{"formula": "gaseous As(O)H2⁺", "case": "singlet, cation of: dihydridooxoarsenic", "xc": "ωB97X-D3(BJ)", "Hirshfeld charge on the As atom [e]": 0.89, "Hirshfeld charge on the O atom [e]": -0.16, "Hirshfeld charge on each H atom [e]": 0.14}
{"formula": "gaseous As(SiH3)3⁺", "case": "doublet, cation of: tris(silyl)arsine", "xc": "ωB97X-D3(BJ)", "Hirshfeld charge on the As atom [e]": 0.16, "Hirshfeld charge on each silyl ligand [e]": 0.28, "Hirshfeld spin population on the As atom": 0.77, "Hirshfeld spin population on each silyl ligand": 0.08}
{"formula": "gaseous AsH2(SiH3)⁺", "case": "doublet, cation of: (silyl)arsine", "xc": "ωB97X-D3(BJ)", "Hirshfeld charge on the As atom [e]": 0.43, "Hirshfeld charge on each lone H on the central As [e]": 0.08, "Hirshfeld charge on the silyl ligand [e]": 0.40, "Hirshfeld spin population on the As atom": 0.84, "Hirshfeld spin population on each lone H on the central As": 0.03, "Hirshfeld spin population on the silyl ligand": 0.10}
{"formula": "gaseous AsH2(OH)⁻", "case": "doublet, anion of: hydroxyarsine", "xc": "ωB97X-D3(BJ)", "remark": "more diffuse functions might bind the anion more; the ion is at best metastable", "Hirshfeld charge on the As atom [e]": -0.37, "Hirshfeld charge on each lone H on the central As [e]": -0.07, "Hirshfeld charge on the hydroxo ligand [e]": -0.48, "Hirshfeld spin population on the As atom": 0.68, "Hirshfeld spin population on each lone H on the central As": 0.03, "Hirshfeld spin population on the hydroxo ligand": 0.27}
{"formula": "gaseous As(CF3)3⁺", "case": "doublet, cation of: tris(trifluoromethyl)arsine", "xc": "ωB97X-D3(BJ)", "Hirshfeld charge on the As atom [e]": 0.48, "Hirshfeld charge on each trifluoromethyl ligand [e]": 0.17, "Hirshfeld spin population on the As atom": 0.72, "Hirshfeld spin population on each trifluoromethyl ligand": 0.09}
{"formula": "gaseous As(NH2)3⁺", "case": "doublet, cation of: triaminoarsine", "xc": "ωB97X-D3(BJ)", "Hirshfeld charge on the As atom [e]": 0.60, "Hirshfeld charge on each amido ligand [e]": 0.13, "Hirshfeld spin population on the As atom": 0.41, "Hirshfeld spin population on each amido ligand": 0.20}
{"formula": "gaseous AsH2Br", "case": "name: bromoarsine", "xc": "ωB97X-D3(BJ)", "Hirshfeld charge on the As atom [e]": 0.16, "Hirshfeld charge on each H atom [e]": -0.01, "Hirshfeld charge on the Br atom [e]": -0.14}
{"formula": "gaseous AsI3⁻", "case": "doublet, anion of: arsenic triiodide", "xc": "ωB97X-D3(BJ)", "Hirshfeld charge on the As atom [e]": 0.04, "least positive Hirshfeld charge on one I atom [e]": -0.42, "most positive Hirshfeld charge on one I atom [e]": -0.19, "Hirshfeld spin population on the As atom": 0.67, "lowest Hirshfeld spin population on one I atom": 0.08, "highest Hirshfeld spin population on one I atom": 0.13}